Simulation summary

Calculations on orthorhombic ordered LiCl0.8Br0.2 [Immm] (P = 5 GPa) with PBE0@PBE yield a calculated smallest direct gap of 8.222 eV.

With DFT-PBE, we obtain for tetragonal Ti5C2N3 [I4/mmm] ([001] axis strained uniaxially by +3%) an average transverse strain of -0.507 %.

With DFT-r2SCAN, we obtain for tetragonal ordered Al0.2Ga0.8As [I-4] a CBM effective mass of 0.07 mₑ.

With PET-OMAD-S (machine-learned potential), we obtain for orthorhombic ordered Sc0.5In0.25Ga0.25N [Fmmm] an E − E(Pmm2 ordering) of 7.754 meV per atom.

With DFT-PBEsol, we obtain for tetragonal Nd2CuS4 [I4/mmm] (remark: doubtful) a density of states within about 0.2 eV of the Fermi energy of 0.882 states/eV per atom and a spin polarization around the Fermi energy of 76.90 %.

Calculations on ScInSi2O7 [C2] with DFT-PBEsol yield a unit-cell edge length a of 6.571 Å, a lattice constant b of 8.582 Å, a lattice parameter c of 4.717 Å, a density ρ of 4.197 g/cc, a nearest-neighbor distance averaged over all atoms of 1.720 Å and a conventional unit-cell parameter β of 102.7 degrees.

Calculations on orthorhombic Cd2MnSeTe2 [Imm2] (-3% equibiaxial strain in (001)) with DFT (LDA) yield a maximum local spin moment of 4.666 Bohr magnetons.

Calculations on cubic Cs2NaFeF6 [Fm-3m] with DFT-PBEsol yield a unit-cell edge length a of 8.700 Å, a density ρ of 4.626 g/cc and a nearest-neighbor distance averaged over all atoms of 2.233 Å. Measurements on Cs2NaFeF6 (Fm-3m) find a = 8.739 Å (elpasolite, metastable high-pressure phase, diffraction).

Calculations on La2SnN2S2 [P-6m2] with PET-OMAD-S (machine-learned potential) yield a mean atomic volume of 20.1 Å³/atom.

Calculations on orthorhombic silicon(IV) oxide [Pna21] ([010] axis strained uniaxially by +1.2%) with Vashishta (force field) yield an E(ε) − E(0) of 0.223 meV per atom and a σ_uniaxial (tensile > 0) of 0.405 GPa.

Calculations on Co2Al13Cd [Amm2] (-0.5% biaxial strain in the (001) plane) with WC yield a density of states within about 0.4 eV of the Fermi energy of 0.415 states/eV per atom.

Calculations on monoclinic ZrSnO4 [C2] with DFT (LDA) (remark: doubtful: it includes the strain energy of another functional's geometry) yield an E_form of -2.45 eV/atom.

Calculations on orthorhombic MgGeCS [Pmm2] with PET-MAD-S 1.6 (machine-learned potential) (remark: without LO-TO splitting) yield a highest-frequency Γ mode without LO–TO splitting of 692 cm⁻¹.

With GW (G₀W₀@PBEsol), we obtain for orthorhombic AlBN2 [Pmm2] (P = 6 GPa) a calculated smallest direct gap of 4.193 eV.

Calculations on orthorhombic ordered Si0.5Ge0.5 [Pmma] ([001] axis strained uniaxially by +3.6%) with DFT-PBE yield a largest Ge–ligand distance in the first coordination shell of 2.484 Å and an average transverse strain of -0.850 %.

With PBE+D3(BJ), we obtain for monoclinic TiSn2Se6 [C2/m] ([010] axis strained uniaxially by -1.5%) a largest Ti–ligand distance in the first coordination shell of 2.586 Å and an average transverse strain of 0.570 %.